amorphous Ga-Zn oxide (Ga:Zn = 1:2), H atom (neighbours Zn at 1.64 Å (which has 4 O), Zn at 1.66 Å (3 O); nearest O at 2.58 and 2.62 Å) at interstitial H (charge -1; as H on metal; nearest metals Zn at 1.6 Å, Zn at 1.7 Å, Zn at 2.3 Å, Zn at 2.5 Å and Ga at 2.9 Å) / LAK on r2SCAN geometries (remark: such values missed their lab check, which had only other elements; a learned potential made the glass; usually not the lowest form at this charge) / quadrupole coupling C_Q of ²H 0.074 MHz / field-gradient asymmetry η 0.32
a-InGaZnO (In:Ga:Zn = 1:2:1), O atom (bonded to 1 In and 2 Ga at 1.84 to 2.15 Å), pristine, quenched model 6 / HSE06 on r2SCAN geometries (remark: such values missed their lab check; a learned potential made the glass) / quadrupole coupling C_Q of ¹⁷O 4.36 MHz
beta-silicon nitride, C interstitial ($\mathrm{C_{i}}$), defects of charge -2 at 1×10²⁰ cm⁻³, no scattering by free electrons or holes, mean over crystal directions / HSE06 (partly with r2SCAN force constants) + T-matrix and Boltzmann transport (remark: the same calculation in r2SCAN missed its lab check on dopants that give free carriers; the defect's scattering is probably a little low; this method makes the pure crystal's conductivity far too high) / lattice thermal conductivity at 200 K 120 W/(m K) / lattice thermal conductivity at 400 K 69.3 W/(m K) / lattice thermal conductivity at 600 K 50.4 W/(m K)
Al3Hf in I4/mmm, free-standing 2.35 nm thick (112) film, D022 structure, 10 atomic layers / PBEsol on rescaled r2SCAN geometries (remark: not checked against measurements) / excess energy over the bulk crystal (0 K) 0.153 eV/atom / excess energy per nominal surface area (0 K) 1.70 J/m²
4H-silicon carbide, Be at the C position (BeC), 4H polytype, charge -1, spin 1/2, on the quasi-cubic site of C, about Cs symmetry, nucleus: Si with 4 C at 1.88 to 1.90 Å, 4.76 Å from the atom with the most spin, mean of 2 alike / HSE06 (remark: rough, as it's sensitive to the k-mesh; the isotropic part lacks core polarization) / principal ²⁹Si hyperfine value (smallest in size) -0.27 MHz / principal ²⁹Si hyperfine value (middle in size) -0.74 MHz / principal ²⁹Si hyperfine value (largest in size) -8.64 MHz
zinc-blende InP in F-43m, S on P's site next to a vacancy of In, charge 0, spin 1, about Cs symmetry / DD-PBE0 on HSE06 geometries (remark: such values missed their lab check; the ground state is unsure; not corrected for spin contamination; values under 150 MHz may be the supercell's) / zero-field splitting D (spin-spin part only) -887 MHz / size of the zero-field splitting E (spin-spin part only) 112 MHz
zinc-blende GaP in F-43m, Y migration by the vacancy mechanism, path: the lowest for long-range travel, on Ga's site, paired with a vacancy of Ga, charge -3 / PBEsol (remark: not checked against measurements) / lowest principal value of the saddle's elastic dipole less the ground state's orientation average (positive if it expands the crystal) -8.6 eV / middle principal value of the saddle's elastic dipole less the ground state's orientation average (positive if it expands the crystal) 2.6 eV / highest principal value of the saddle's elastic dipole less the ground state's orientation average (positive if it expands the crystal) 4.6 eV
organosilicate glass (SiCOH) with 25% of the bridging O atoms replaced by CH$_2$ (Si$_{32}$C$_{16}$O$_{48}$H$_{32}$ supercell), one H2 molecule, at one cell's bottleneck, in a ring of 8 Si, 2 C and 6 O atoms, centred 2.17 Å from the nearest atom of the undisturbed glass, closest contact H to H 2.06 Å / rev-vdW-DF2 on r2SCAN+rVV10 geometries (remark: not checked against measurements; the glass is a bond-switching model) / barrier to permeation (highest point of the easiest path through the glass, relative to the free gas) 0.38 eV / barrier to diffusion (highest point of the easiest path through the glass, relative to the lowest site) 0.53 eV
α-Al2O3 in R-3c, Ta on Al's site, charge +1, spin 1/2, about C1 symmetry, nucleus: Al with 6 O at 1.84 to 1.99 Å, 3.54 Å from the atom with the most spin / HSE06 / quadrupole coupling eQVzz/h of ²⁷Al -3.47 MHz / field-gradient asymmetry η 0.75 / net spin on the atom (in its Voronoi cell) 0.006 electrons / net s spin on the atom (in its PAW sphere) 0.003 electrons / net p spin on the atom (in its PAW sphere) 0.003 electrons / net d spin on the atom (in its PAW sphere) 0.001 electrons
W diffusion along the Σ17 (530)[001] symmetric tilt grain boundary in bcc Mo / RPBE (remark: the same calculation in r2SCAN missed its lab check; may depend on the cell's width) / migration barrier of the W interstitial or interstitialcy (along [3-50]) 1.60 eV
Al$_2$O$_3$ on SiO$_2$ (both amorphous), added O atom (bonded to 1 Si at 1.61 Å and 1 Al at 1.75 Å with an angle of 133°; 0.4 Å into the amorphous SiO2 from the interface) at interstitial O (charge 0; 0.4 Å into the amorphous SiO2 from the interface) in a stack / PBEsol ΔSCF on HSE06 geometries (remark: atoms' shifts narrowly missed their lab check; one small model of the interface; includes a wider rearrangement of the stack; atoms move off their sites; a lower structure may be missing; includes this model's interface dipole) / core-level O 1s binding-energy shift (relative to the mean line inside the amorphous Al2O3 without the defect) -0.25 eV / initial-state part of the O 1s shift (relative to the mean line inside the amorphous Al2O3 without the defect) -0.41 eV / final-state (screening) part of the O 1s shift (relative to the mean line inside the amorphous Al2O3 without the defect) 0.16 eV
amorphous In-Ga oxide (In:Ga = 1:5), Ga atom (bonded to 4 O at 1.87 to 1.90 Å), defect-free, quenched sample 4 / HSE06 on r2SCAN geometries (remark: such values missed their lab check; a learned potential made the glass) / quadrupole coupling C_Q of ⁷¹Ga -17.7 MHz
InF3(01-12), ligand transfer F* + Si(CH3)3(NMe2) → NMe2* + SiF(CH3)3, which hands NMe2 to a top In atom (originally bonded to 6 F), 1.17 nm² cell / r2SCAN+rVV10 (remark: not checked against measurements) / adsorption energy before reaction (negative if bound) -1.13 eV / reaction energy (from the separated reactants to the separated products) -0.83 eV / reaction energy (from the separated reactants to the adsorbed products, before desorption) -0.72 eV
amorphous In-Ga-Zn oxide (In:Ga:Zn = 2:1:3), Ga atom (bonded to 5 O at 1.85 to 2.00 Å), defect-free, quenched sample 6 / HSE06 on r2SCAN geometries (remark: such values missed their lab check; a learned potential made the glass) / quadrupole coupling C_Q of ⁷¹Ga 15.3 MHz
AuAl$_2$ (purple plague) in Fm$\bar{3}$m, #225, Mg at the Al position (MgAl), chemical-potential range limited by precipitation of the pure elements or by vacancies forming spontaneously, without other compounds as competing phases / RPBE on r2SCAN geometries (remark: not checked against measurements) / solution energy (Au-rich, Mg from bulk Mg) -0.66 eV / solution energy (Al-rich, Mg from bulk Mg) -0.03 eV
the aqueous oxidation of the Si-Sb bond of SiH2(OH)-SbH2 (a cluster model of antimony-doped silicon) by H2O2 with HCl, 3 further explicit waters, etchant at 1 mol/L, its parts already together, multistep oxidation / PBE0-D3(BJ)/SMD//B3LYP-D4 (remark: this method missed its lab check) / Gibbs energy of the reactant complex relative to the separated reactants (25 °C) 14.0 kJ/mol / Gibbs energy of the first transition state relative to the separated reactants (Si-O forms and H transfer, 25 °C) 63.1 kJ/mol / Gibbs energy of the intermediate relative to the separated reactants (adduct, 25 °C) 45.8 kJ/mol / Gibbs energy of the second transition state relative to the separated reactants (Sb-O forms, Si-Sb breaks, O-O breaks and 3 H transfers, 25 °C) 78.9 kJ/mol / Gibbs energy of the product complex relative to the separated reactants (25 °C) -428.9 kJ/mol
C-type yttria, Y-site Mn, Y site with O coordination number 6 and average bond distance 2.28 Å, supercell moment 4 μB for charge 0, 5 μB for charge -1 / r²SCAN (remark: such values missed their lab check) / relaxation energy (charge 0, from the geometry of charge -1) 1.48 eV / Huang Rhys factor (charge 0, from the geometry of charge -1) 33 / effective phonon energy (charge 0, along the 0/-1 configuration coordinate) 41 meV / relaxation energy (charge -1, from the geometry of charge 0) 1.58 eV / Huang Rhys factor (charge -1, from the geometry of charge 0) 44 / effective phonon energy (charge -1, along the 0/-1 configuration coordinate) 32 meV
a-InGaZnO (In:Ga:Zn = 10:1:1), O atom (bonded to 4 In; 3.34 Å from the defect) at an O vacancy (charge 0; the missing O was bonded to 2 In and 1 Ga; nearest metals Ga at 1.5 Å, In at 1.6 Å, In at 2.3 Å, In at 3.2 Å and In at 3.5 Å) / LAK on r2SCAN geometries (remark: such values missed their lab check; a learned potential made the glass) / quadrupole coupling C_Q of ¹⁷O 0.80 MHz
adsorbate-free W(110), S atom (bonded to H and C, and to 2 W of the surface) of intact adsorbed BuSH, coverage 0.88 × 10¹⁴ cm⁻² / RPBE ΔSCF on r2SCAN+rVV10 geometries (remark: its lab check passed, but had no case like this; at best metastable, as a reacted form is lower) / core-level S 2p3/2 binding energy (from the Fermi level, calibrated to one measured line) 164.06 eV
silicon-I, substitutional Sb next to substitutional Pt (SbSi–PtSi), charge 0, spin 1/2, about Cs symmetry, nucleus: Si with 1 Pt at 2.33 Å and 3 Si at 2.33 to 2.36 Å, 2.33 Å from the atom with the most spin / DD-PBE0 on HSE06 geometries (remark: the isotropic part lacks core polarization) / isotropic ²⁹Si hyperfine coupling a -99.5 MHz / axial ²⁹Si hyperfine coupling b (A∥ = a + 2b) -22.9 MHz
Pd-Al compound Pd$_2$Al$_3$ in P$\bar{3}$m1, #164, suspended 0.82 nm diameter [0001]-oriented nanowire, wire stoichiometry Al$_{10}$Pd$_7$, 17 atoms in the 1D unit cell / r²SCAN / share of the bulk's bonds lost in the ideal cut (bonds of up to 3.08 Å) 31 % / share of undercoordinated atoms in the ideal cut 82 %
bismuth cluster (n = 4) on a monolayer MoTe$_2$ support, best structure from the search, no reaction with the substrate / r2SCAN+rVV10 (remark: this method missed its lab check) / binding energy per atom against isolated adatoms (positive if bound) 1.76 eV / energy to detach one atom as an isolated adatom 2.97 eV / binding energy per atom against free atoms (positive if bound) 2.13 eV / energy to split into adsorbed clusters of 2 and 2 atoms 3.14 eV
H-covered GaP(001)-2×2, neutral S atom on P's site, one H on each dimer, 1.18 nm² cell / r2SCAN+rVV10 (remark: this method missed its lab check; includes a rearrangement of the surface) / segregation energy from the ninth atomic layer to the top atomic layer (a covered site) (negative if favourable) -0.64 eV / segregation energy from the ninth atomic layer to the top atomic layer (a threefold site next to one anion) (negative if favourable) -1.00 eV / segregation energy from the ninth atomic layer to the third atomic layer (negative if favourable) -0.30 eV / segregation energy from the ninth atomic layer to the fifth atomic layer (negative if favourable) -0.06 eV
gaseous MeNH2, name: methylamine / binary-encounter-Bethe (BEB) theory on G0W0 levels//ωB97X-D3(BJ) (remark: this method missed its lab check) / peak total electron-impact ionization cross section 6.03 Å²